formula, symmetry, system, method, result
NaMo3Se3, P63/m, "(0001) surface, 6.7 Å film", DFT (PBEsol), average nearest-neighbor distance ⟨dNN⟩ 2.607 Å; height difference between the highest and lowest nuclei in the film 4.521 Å; shortest nearest-neighbor distance 2.455 Å
MoVS4, Pmma, "sheet, 2 layers", PBE+D3(BJ), average nearest-neighbor distance ⟨dNN⟩ 2.353 Å; thickness excluding van der Waals radii 8.983 Å; avg. interlayer spacing 5.910 Å
zinc blende boron phosphide(110), F-43m, film thickness 9.6 Å, DFT (PBEsol), average nearest-neighbor distance ⟨dNN⟩ 1.924 Å; height difference between the highest and lowest nuclei in the film 8.262 Å; shortest nearest-neighbor distance 1.887 Å
AlIn5Se6, -, sheet, DFT (PBE), average nearest-neighbor distance ⟨dNN⟩ 2.598 Å; thickness excluding van der Waals radii 5.295 Å; lattice parameter a 6.960 Å; average distance between In and its 4 nearest neighbours 2.707 Å